Calculated properties

[Pt(NH2OH)(OH)(H2O)2]+ in aqueous media (square planar, singlet, ligand bound by 1 amine N, protonated at O on N; ligand, in any protonation state: hydroxylamine) was studied in B3LYP-D4/C-PCM with 12 explicit outer waters, where its average Pt–N(amine) bond length equals 2.030 angstrom, its average Pt–OH bond length equals 2.015 angstrom, its mean Pt–O(water) bond distance equals 2.076 angstrom, its number of solute–outer water hydrogen bonds with the solute as donor equals 7 and its no. of H-bonds accepted from outer H₂O equals 3.